DFT results

tetragonal RbPrSe4 [No. 125] by r2SCAN+rVV10 => effective mass of electrons in the (001) plane 0.35 m₀, effective electron mass in the c direction 2.9 m₀
rhombohedral KHf4CN4 [No. 166] by r2SCAN => main component Vzz of the EFG tensor at K -6.39 ×10²¹ V/m², ηQ(K) 0.00, magnitude of CQ(K) 9.32 MHz, highest K NQR frequency 4.66 MHz, main component Vzz of the EFG tensor at C 0.17 ×10²¹ V/m², ηQ(C) 0.00
trigonal KGaZrBr6 [No. 163] by r2SCAN+rVV10 => effective mass of electrons in the (001) plane 9.6 m₀, effective electron mass in the c direction 18 m₀
rhombohedral K4Sm3TbTe8 [No. 166] by r2SCAN+rVV10 => volume 35.8 Å³/atom
tetragonal Ta2VRh [No. 123] by r2SCAN => bare intraband plasma frequency ħω_p 4.68 eV, unscreened plasma energy (minimum over polarisation directions) 3.80 eV, ħω of the lowest plasmon 16.30 eV, LSPR quality factor −ε′/ε″ (λ = 633 nm) 0.12, solar absorptivity of the opaque material 37 %, visible transmittance T_vis at a film thickness of 10 nm 17 %
monoclinic AgHfTeO6 [No. 15] by r2SCAN => C44 21.9 GPa, C55 31.3 GPa, C66 52.9 GPa, C15 6.7 GPa, C25 4.8 GPa, C35 17.1 GPa
rhombohedral ordered Ta0.5Nb1.5P3O12 [No. 146] by r2SCAN => number of electrons in occupied 2p states per O atom 4.8, band center ε_2p − E_VBM of occupied O states -6.34 eV
monoclinic Rb2CrNp2S6 [No. 12] by r2SCAN+rVV10 => Fermi-level density of states g(EF) in the presence of SOC 0.31 per eV per atom
tetragonal CaRuSi3 [No. 107] by r2SCAN => width of the hyperbolic region 0.00 eV, average interband ε₂ between 800 and 2500 nm 50
trigonal LaSc2S3 [No. 164] by r2SCAN => plasma energy 5.08 eV, vF,rms 6.03 ×10⁵ m/s, bulk resistivity × electron mean free path 13.0 ×10⁻¹⁶ Ω m², minimum unscreened plasma frequency 4.84 eV, ħω_p (max) 5.51 eV, resistivity scaling figure of merit ρλ for the best axis 11.7 ×10⁻¹⁶ Ω m²
tetragonal BaZnF4 [No. 140] by r2SCAN shifted to the HSE06 gap => ordinary refractive index at 589 nm 1.49, refractive index along the c axis at 589 nm 1.50; vs observed: BaZnF4 (Cmc21): refractive index = 1.517 (at 530 nm, middle principal value), refractive index = 1.517 (at 530 nm, along c)
tetragonal BaCuIn6 [No. 123] by r2SCAN => C11 71.5 GPa, C12 32.7 GPa, C13 34.0 GPa, C33 94.0 GPa, C44 28.0 GPa, C66 25.7 GPa